Relaxed structures from a DFT study of In on P's site near the interface of Al2O3 on In-terminated InP(001)

They can include metastable forms and reference structures, such as a clean host or a free molecule. Learned potentials proposed many of the starting structures, and made any amorphous part.

A periodic cell (Al116H4In113O196P95, charge +1, net moment 1 μB), relaxed in HSE06:
524
Lattice="11.8136 11.8136 0 -11.8136 11.8136 0 0.3338 0.4991 31.6408" pbc="T T T"
In -5.405 5.702 0.005
In -2.92 2.99 0.051
O -3.939 10.813 0.096
O 7.854 10.808 0.104
In -11.292 11.929 0.051
In 0.523 11.913 0.076
In -2.796 14.864 0.13
In 2.733 3.296 0.197
In -0.32 6.269 0.178
In 2.745 15.117 0.221
In -0.31 18.114 0.157
In -5.734 11.839 0.42
In 6.033 11.8 0.428
In -2.905 9.202 0.879
In 8.934 9.226 0.879
In 2.898 8.994 1.012
In -8.868 9.087 0.969
P 4.679 4.685 1.403
P -1.687 4.646 1.607
P 4.5 16.558 1.564
P -4.341 13.554 1.683
P 7.376 13.558 1.686
P -1.512 16.462 1.693
P 1.517 1.722 1.816
P -4.536 7.492 1.76
P 7.343 7.488 1.773
P 1.542 13.509 1.816
P 1.365 19.238 1.837
P -1.165 10.716 1.859
P 10.639 10.784 1.851
P 1.375 7.264 1.978
P 4.509 10.588 2.033
P -7.278 10.656 2.032
In -0.255 3.085 2.988
In 3.512 6.052 3.123
In -5.816 15.082 3.101
In 5.876 15.071 3.137
In -2.809 12.095 3.2
In 8.933 12.105 3.183
In 0.018 15.008 3.179
In -2.933 17.918 3.25
In 3.056 17.894 3.219
In -3.026 6.104 3.258
In 0.039 9.07 3.345
In 0.047 20.931 3.3
In -5.855 9.006 3.359
In 6.032 9.039 3.351
In -8.867 12.145 3.375
In 2.965 12.124 3.38
In 1.442 4.819 4.486
P -4.474 4.643 4.739
P -1.547 7.621 4.732
P -4.331 10.593 4.673
P 7.511 10.598 4.708
P -7.228 13.588 4.677
P -1.436 13.586 4.745
P 4.518 13.583 4.74
P 1.54 16.442 4.685
P -4.402 16.464 4.737
P -1.44 19.415 4.721
P -1.51 1.769 4.754
P -7.403 7.603 4.779
P 4.512 7.651 4.808
P -10.269 10.572 4.79
P 1.534 10.554 4.796
In 0.032 0.282 6.162
In -2.987 3.217 6.236
In -5.896 6.141 6.235
In 6.029 6.179 6.227
In -2.945 9.133 6.226
In 8.957 9.122 6.206
In -5.797 12.044 6.178
In 5.975 12.048 6.182
In 0.025 12.069 6.204
In -2.908 15.022 6.229
In 2.995 15.007 6.216
In 0.08 17.95 6.168
In -0.146 6.188 6.309
In -8.814 9.112 6.273
In 2.975 9.099 6.275
In -8.492 14.931 6.362
P 1.522 1.816 7.614
P 1.466 7.63 7.713
P -4.428 7.653 7.691
P 7.473 7.669 7.7
P -7.322 10.627 7.679
P -1.446 10.591 7.688
P 4.492 10.585 7.688
P 10.407 10.621 7.681
P -4.38 13.538 7.699
P 1.52 13.528 7.685
P 7.404 13.519 7.712
P -1.411 16.502 7.675
P 4.45 16.483 7.707
P 1.509 19.437 7.697
P -1.547 4.677 7.762
P 4.547 4.767 7.764
In -8.817 12.105 9.14
In 0.028 3.24 9.167
In -2.979 6.197 9.214
In 2.959 6.188 9.194
In -5.883 9.13 9.182
In 0.014 9.132 9.19
In 5.962 9.119 9.173
In -2.903 12.062 9.182
In 2.998 12.058 9.164
In 8.912 12.064 9.171
In -5.81 15.024 9.211
In 0.048 15.012 9.161
In 5.931 15.014 9.178
In -2.862 17.993 9.157
In 2.988 17.967 9.174
In 0.042 20.936 9.157
P -1.416 1.728 10.638
P -7.342 7.622 10.645
P 4.488 7.624 10.643
P -10.31 10.63 10.612
P -4.388 10.588 10.649
P 1.497 10.605 10.646
P 7.441 10.585 10.647
P -1.419 13.537 10.649
P 4.458 13.542 10.646
P -7.348 13.571 10.633
P -4.345 16.534 10.646
P 1.499 16.511 10.643
P 1.494 4.709 10.65
P -1.446 7.638 10.662
P 7.391 16.505 10.663
P -1.407 19.458 10.655
In -2.892 3.234 12.094
In 2.979 3.233 12.102
In 5.98 6.17 12.146
In -2.926 9.104 12.134
In 2.96 9.085 12.072
In 8.905 9.097 12.121
In -5.844 12.1 12.102
In 5.976 12.093 12.103
In -2.873 15.045 12.108
In 2.974 15.034 12.099
In 2.956 20.913 12.057
In 0.025 6.171 12.163
In 0.034 12.063 12.166
In 11.849 12.068 12.154
In 0.049 17.978 12.157
In 5.95 17.983 12.165
P -7.361 10.571 13.471
P 4.458 10.563 13.475
P 1.492 1.799 13.59
P -1.43 4.665 13.63
P 4.478 4.675 13.58
P -4.338 7.604 13.648
P 7.489 7.606 13.642
P 1.509 7.658 13.625
P -1.476 10.574 13.619
P 10.345 10.576 13.61
P -4.364 13.6 13.561
P 1.492 13.607 13.598
P 7.453 13.594 13.562
P -1.414 16.484 13.634
P 4.46 16.479 13.592
P 1.514 19.483 13.62
In -8.791 12.08 14.915
In 3.026 12.074 14.916
In 2.991 6.131 15.047
In -5.845 9.19 14.966
In 5.976 9.185 14.965
In 2.986 17.95 15.05
In -0.055 9.054 15.119
In -2.919 12.123 15.065
In 8.9 12.12 15.061
In -5.878 15.008 15.071
In 5.935 15.004 15.07
In -0.053 20.871 15.115
In 0.016 3.215 15.171
In -2.871 6.096 15.174
In 0.021 15.027 15.176
In -2.863 17.91 15.172
P 4.598 7.597 16.433
P 1.401 10.757 16.376
P -7.176 13.299 16.448
P 4.639 13.295 16.45
P 4.596 19.414 16.434
P 1.399 22.576 16.375
P -4.554 10.784 16.465
P 7.264 10.782 16.462
P 1.555 4.708 16.592
P -1.427 13.481 16.641
P 10.387 13.482 16.639
P -4.391 16.406 16.63
P 7.417 16.405 16.633
P 1.555 16.524 16.596
P -1.326 7.468 16.73
P -1.323 19.285 16.727
In 2.95 9.119 17.443
In 2.949 20.937 17.44
In -3.021 9.122 17.529
In 8.797 9.123 17.528
In -8.782 14.751 17.656
In 3.036 14.752 17.656
In -5.514 6.441 17.964
In 6.303 6.44 17.961
In 0.296 0.457 18.169
In 0.298 12.268 18.167
In -3 14.799 18.161
In 8.81 14.798 18.16
O 1.478 7.953 18.361
O 1.477 19.769 18.357
In 0.471 6.166 18.47
In -5.781 12.16 18.466
In 6.032 12.159 18.466
In 0.471 17.982 18.467
O -4.538 8.113 18.59
O 7.279 8.113 18.587
O 1.485 2.038 18.773
O 1.487 13.85 18.769
O -4.059 13.213 19.144
O 7.751 13.214 19.147
O -7.406 15.12 19.157
O 4.412 15.12 19.159
H -2.24 4.047 19.287
O -9.133 10.129 19.303
O 2.682 10.126 19.305
O 8.613 10.223 19.349
H -2.242 15.865 19.287
O -3.2 10.222 19.35
O 3.332 5.969 19.676
O 3.335 17.782 19.676
Al 1.305 20.81 19.748
Al 1.305 8.995 19.752
O -6.186 10.253 19.811
O 5.628 10.252 19.809
O -7.511 12.483 19.752
O 4.304 12.482 19.756
O 0.659 4.587 19.909
Al -4.689 9.288 19.92
Al 7.125 9.287 19.916
O 0.66 16.399 19.903
Al 4.556 4.808 20.004
O -0.397 9.341 20.011
Al 4.558 16.621 20.006
O -5.787 17.63 19.954
O 6.029 17.63 19.956
O -0.396 21.157 20.009
O -0.313 11.786 20.077
O 11.496 11.79 20.079
Al 1.088 2.912 20.24
Al 1.09 14.724 20.236
Al -1.733 10.641 20.325
Al 10.079 10.644 20.325
Al -7.85 10.834 20.323
Al 3.965 10.832 20.325
O -0.123 6.929 20.619
O -0.122 18.743 20.614
Al -7.467 14.032 20.745
Al 4.348 14.032 20.746
O -0.436 2.457 21.01
Al -3.882 13.219 20.958
Al 7.928 13.223 20.962
O -0.433 14.267 21.005
O 2.237 8.309 21.101
O -5.596 13.977 21.122
O 6.217 13.98 21.129
O 2.237 20.123 21.096
O 2.56 2.916 21.228
Al 3.039 6.783 21.151
O 2.561 14.729 21.224
Al 3.039 18.596 21.15
O -2.319 12.246 21.333
O 9.491 12.249 21.336
Al 0.392 5.481 21.397
O -4.692 8.216 21.379
O 7.121 8.215 21.375
Al 0.394 17.294 21.39
Al -5.655 6.697 21.531
Al 6.158 6.697 21.529
Al -0.876 8.324 21.499
Al -0.876 20.138 21.494
O -2.281 9.524 21.599
O -7.1 15.809 21.587
O 4.713 15.811 21.59
O -2.28 21.337 21.596
O -3.314 14.856 21.694
O 8.496 14.86 21.7
Al -0.474 12.596 21.791
Al 11.334 12.6 21.794
O -8.664 10.633 21.98
O 3.153 10.629 21.985
Al -1.593 3.241 22.137
O 2.059 5.626 22.137
O 4.498 6.882 22.135
O -4.543 11.945 22.139
O 7.268 11.949 22.146
Al -1.59 15.05 22.132
Al -5.156 15.468 22.121
Al 6.657 15.471 22.129
O 2.057 17.439 22.134
O 4.497 18.693 22.135
O -7.574 12.963 22.339
O 4.24 12.965 22.341
O -0.939 4.874 22.406
O -0.935 16.684 22.398
O -10.611 12.701 22.547
O 1.207 12.698 22.544
O -4.935 17.234 22.54
O 6.874 17.238 22.548
Al 3.019 4.056 22.591
O -1.984 7.372 22.633
Al 2.128 9.236 22.627
Al 3.019 15.87 22.588
O -1.987 19.183 22.625
Al 2.128 21.051 22.62
Al -3.378 8.55 22.676
O 0.311 9.031 22.682
Al -3.379 20.363 22.671
O 0.31 20.846 22.679
Al -5.898 12.868 22.807
Al 5.914 12.871 22.814
Al -2.896 11.501 23.005
Al 8.914 11.505 23.009
Al -8.997 12.116 22.992
Al 2.82 12.114 22.991
O -0.999 11.442 23.198
O 10.81 11.444 23.198
O -0.88 14.093 23.446
O -0.887 2.282 23.451
O -5.355 14.469 23.566
O 6.456 14.471 23.576
Al -1.616 17.821 23.643
Al -1.621 6.009 23.656
O 1.566 3.703 23.767
O 2.852 8.078 23.784
O 8.503 9.963 23.848
O 1.569 15.512 23.762
O 2.855 19.897 23.776
O 4.101 4.726 23.87
O -3.306 9.965 23.853
Al 0.986 13.829 23.95
O 4.1 16.538 23.874
Al 0.983 2.02 23.952
Al 3.779 6.538 23.97
O -4.242 7.694 24.025
O 7.565 7.689 24.016
Al -0.077 10.2 23.974
Al 3.781 18.354 23.974
Al -0.077 22.017 23.969
Al -4.653 6.008 24.248
O 1.752 10.304 24.233
O -3.034 12.905 24.156
O 8.775 12.904 24.168
Al -4.631 17.811 24.237
O 1.752 22.125 24.224
O -2.933 16.992 24.44
O -2.942 5.186 24.451
O -9.069 13.018 24.543
O 2.746 13.008 24.544
O -0.144 6.336 24.602
O -5.713 12.234 24.584
O 6.095 12.235 24.592
O -0.145 18.154 24.592
Al -4.536 13.534 24.791
Al 7.273 13.534 24.803
Al 1.138 5.083 24.869
O 5.271 6.821 24.862
Al 1.133 16.899 24.856
O 5.28 18.649 24.852
Al -1.578 13.441 25.102
Al 10.231 13.449 25.112
Al 2.364 8.945 25.247
Al 2.367 20.766 25.237
Al -3.67 8.946 25.288
Al 8.136 8.944 25.282
O 0.203 1.424 25.416
O 2.574 5.929 25.389
O -0.849 9.55 25.414
O 0.207 13.224 25.412
Al 4.984 16.328 25.384
Al -6.825 16.362 25.386
O -5.083 16.56 25.409
O 6.72 16.556 25.412
O 2.563 17.752 25.375
O -0.852 21.369 25.408
O -5.48 9.564 25.594
O 6.325 9.56 25.585
O -2.404 19.395 25.747
O -2.401 7.578 25.757
Al -3.36 4.125 25.897
Al -0.486 7.749 25.875
Al -3.35 15.932 25.891
Al -0.487 19.567 25.864
O -1.659 3.317 25.988
Al -6.433 8.157 26.044
Al 5.376 8.153 26.042
O -1.653 15.12 25.978
Al -5.765 11.24 26.058
Al 6.047 11.234 26.063
Al -8.159 13.202 26.057
Al 3.65 13.177 26.061
O 4.563 14.746 26.132
O -7.25 14.773 26.133
O -4.035 14.299 26.235
O 7.775 14.303 26.247
O 3.699 20.552 26.348
O 1.212 8.296 26.384
O 3.697 8.729 26.359
O 0.995 16.085 26.442
O 1.212 20.117 26.371
O 1.004 4.271 26.456
O -2.115 12.269 26.495
O 9.691 12.279 26.51
O -7.271 11.819 26.748
O 4.535 11.794 26.756
O -3.246 9.71 26.897
O 8.557 9.716 26.887
Al -1.572 10.506 26.885
Al 10.234 10.512 26.874
Al 0.723 0.97 26.993
O 4.473 5.314 27.015
Al 0.716 12.771 26.992
O 4.45 17.114 26.994
Al 2.59 5.074 27.14
Al 2.576 16.885 27.129
Al -0.436 3.583 27.24
O -0.751 6.525 27.206
Al -2.514 6.634 27.237
O -5.285 7.443 27.246
O 6.536 7.457 27.24
O 0.217 11.16 27.245
Al -0.436 15.39 27.237
O -0.749 18.349 27.197
Al -2.512 18.455 27.229
O 0.22 22.984 27.231
O -9.453 13.245 27.307
O 2.357 13.218 27.309
O -3.216 5.047 27.436
O -4.905 12.079 27.412
O 6.9 12.079 27.417
O -3.193 16.859 27.425
Al -3.415 13.094 27.586
Al 8.381 13.105 27.603
Al 2.576 8.069 27.745
Al 2.57 19.885 27.728
Al 4.758 15.433 27.886
Al -7.025 15.454 27.89
O -0.296 1.989 28.049
O -0.293 13.797 28.048
O 1.907 6.41 28.111
O 1.901 18.226 28.099
Al 7.636 8.854 28.246
Al 5.51 18.125 28.247
Al 5.54 6.321 28.257
Al -4.161 8.846 28.255
O 3.048 3.786 28.374
O -1.013 9.411 28.425
O 3.022 15.585 28.357
O -1.02 21.236 28.408
O 4.137 7.532 28.541
Al 5.348 12.148 28.536
Al -6.448 12.176 28.529
Al 0.249 17.937 28.55
O 4.128 19.352 28.522
Al 0.253 6.124 28.558
O -5.717 9.669 28.646
O 6.074 9.683 28.644
O -6.95 13.89 28.633
O 4.839 13.866 28.63
O -5.668 16.435 28.641
O 6.1 16.425 28.624
O -2.985 7.462 28.664
O -3.265 14.483 28.742
O -2.99 19.284 28.654
O -0.167 4.423 28.822
Al 0.397 10.351 28.772
O 8.503 14.497 28.776
O -0.158 16.233 28.814
O 1.987 21.332 28.835
Al 0.397 22.167 28.752
O 1.985 9.507 28.858
Al -8.77 13.733 28.932
Al 3.03 13.708 28.935
Al -3.937 16.059 28.886
Al 7.822 16.073 28.888
O -2.615 12.121 29.044
O 9.183 12.139 29.058
O -8.143 11.945 29.331
O 3.658 11.915 29.358
Al -1.16 13.02 29.416
Al 10.656 13.011 29.409
Al -6.658 8.537 29.554
Al 5.155 8.541 29.568
Al -1.805 8.383 29.678
O 8.469 9.543 29.748
Al -1.813 20.211 29.66
O -0.333 7.098 29.823
O -3.333 9.531 29.765
O -0.345 18.918 29.805
O -5.743 7.064 29.93
O 6.12 7.092 29.914
Al -8.801 10.494 29.946
O -0.022 11.697 29.906
O -0.026 23.506 29.89
Al 3.004 10.468 29.99
Al -3.793 11.194 29.976
Al 8.008 11.2 29.982
O -5.384 12.03 30.018
O 6.413 12.023 30.024
O 1.716 2.147 30.147
Al 0.534 3.479 30.171
O 1.726 13.943 30.153
Al 0.563 15.29 30.162
O -3.769 4.829 30.598
O -3.638 16.644 30.581
O -0.936 2.469 30.714
O 4.142 9.323 30.734
O -7.659 9.361 30.696
O -0.912 14.29 30.718
H -7.56 14.778 30.874
H 4.277 14.848 30.862
O 1.253 4.715 31.21
O 1.27 16.531 31.196
O -1.448 8.412 31.438
O -9.701 10.827 31.412
O -1.451 20.248 31.415
O 2.089 10.766 31.46
In -4.917 18.046 31.584
